Calculated properties

ωB97X-D3(BJ) predicts that the Ir(CH3)Cl2···Al(CH3)2Cl product complex formed by gas-phase ligand exchange between IrCl3 and Al(CH3)3 (S = 1) has a Cl–Al Mayer BO (additional inter-reactant bond) of 0.94, a sum of Hirshfeld charges on the atoms of the first reactant of -0.21 e and a net unpaired spin population on the atoms from the first reactant of 1.89. ωB97X-D3(BJ) predicts that the product complex of the gas-phase ligand exchange TiCl4 + AlH3 → TiHCl3 + AlH2Cl (singlet) has a Cl–Al Mayer BO (additional inter-reactant bond) of 0.71 and a sum of Hirshfeld charges on the atoms of the first reactant of -0.11 e.